monoclinic C14H4S12 [P2_1] / r2SCAN+D4 (remark: doubtful) / electron effective mass 3.27 mₑ